First-principles data

r2SCAN meta-GGA gives the (010) surface of ZrInSb2 (space group Amm2) (7.9 Å film) a mean NN distance of 2.926 Å, a slab thickness d between the centres of the outermost atoms of 6.664 Å and a closest atom–atom distance of 2.866 Å.

HSE06 hybrid DFT predicts that the In₄CdAs₄Se (112̄0) surface (space group R3m, No. 160) (t_film = 6.5 Å) has a mean NN distance of 2.611 Å, a slab thickness d between the centres of the outermost atoms of 4.828 Å and a closest atom–atom distance of 2.560 Å.

DFT (PBEsol) gives the (101) surface of Fe3GaAl2 (space group P4/mmm) (10.8 Å film) a mean NN distance of 2.423 Å, a slab thickness d between the centres of the outermost atoms of 9.779 Å and a closest atom–atom distance of 2.368 Å.

r2SCAN meta-GGA gives the Pt₃Fe (0001) surface (space group P6₃/mmc, No. 194) (t_film = 8.9 Å) a mean NN distance of 2.671 Å, a slab thickness d between the centres of the outermost atoms of 6.679 Å and a closest atom–atom distance of 2.654 Å.

r2SCAN meta-GGA gives the (110) surface of Ir3Rh5 (space group P4/mmm) (5.7 Å film) a mean NN distance of 2.627 Å, a slab thickness d between the centres of the outermost atoms of 3.695 Å and a closest atom–atom distance of 2.617 Å.

DFT (PBEsol) gives the FeMnSc₂CGe₂ (010) surface (space group Cm, No. 8) (t_film = 3.7 Å) a mean NN distance of 2.058 Å, a slab thickness d between the centres of the outermost atoms of 2.562 Å and a closest atom–atom distance of 1.781 Å.

DFT (PBEsol) gives the GaZn₄Zr₅ (110) surface (space group P4/mmm, No. 123) (t_film = 6.5 Å) a mean NN distance of 2.836 Å, a slab thickness d between the centres of the outermost atoms of 4.558 Å and a closest atom–atom distance of 2.812 Å.

HSE06 hybrid DFT gives the orthorhombic TaLaO₄ (110) surface (t_film = 11.4 Å) a mean NN distance of 1.983 Å, a slab thickness d between the centres of the outermost atoms of 10.69 Å and a closest atom–atom distance of 1.826 Å.

r2SCAN meta-GGA predicts that the (010) surface of ScZr4In (space group Cmmm) (21.2 Å film) has a mean NN distance of 3.097 Å, a slab thickness d between the centres of the outermost atoms of 18.93 Å and a closest atom–atom distance of 3.096 Å.

DFT (PBEsol) gives a thin (110)-oriented layer of PdBaTe (around 11 Å in thickness, indices relative to the ordered structure's axes, outermost Ba exchanged for Ca) a mean NN distance of 2.792 Å, a z_max − z_min of the atomic positions of 10.19 Å and a minimum distance d_min from a substitution site to any atom in the rest of the slab of 2.984 Å.

r2SCAN meta-GGA gives the ThCsS₂F (010) surface (space group P2₁/m, No. 11) (t_film = 10.4 Å) a mean NN distance of 2.527 Å, a slab thickness d between the centres of the outermost atoms of 11.03 Å and a closest atom–atom distance of 2.151 Å.

HSE06 hybrid DFT gives the BiPtCuS₃ (001) surface (space group P2₁2₁2₁, No. 19) (t_film = 12.5 Å) a mean NN distance of 2.340 Å, a slab thickness d between the centres of the outermost atoms of 10.70 Å and a closest atom–atom distance of 2.224 Å.

HSE06 hybrid DFT predicts that the CaBaS₂ (112̄0) surface (space group P6₃/mmc, No. 194) (t_film = 6.2 Å) has a mean NN distance of 2.795 Å, a slab thickness d between the centres of the outermost atoms of 4.521 Å and a closest atom–atom distance of 2.698 Å.

HSE06 hybrid DFT predicts that the TaO₂ (010) surface (space group P2₁/c, No. 14) (t_film = 4.8 Å) has a mean NN distance of 1.918 Å, a slab thickness d between the centres of the outermost atoms of 4.709 Å and a closest atom–atom distance of 1.893 Å.

r2SCAN+rVV10 predicts that an atomically thin sheet of Sn₂Te₂Se (space group R3̄m, No. 166) (1 layer thick) has a mean NN distance of 2.932 Å, a z_max − z_min of the atomic positions of 6.799 Å and an a of 4.164 Å.

r2SCAN meta-GGA predicts that the PbLa (001) surface (space group I4₁/amd, No. 141) (t_film = 22.1 Å) has a mean NN distance of 3.362 Å, a slab thickness d between the centres of the outermost atoms of 20.22 Å and a closest atom–atom distance of 3.358 Å.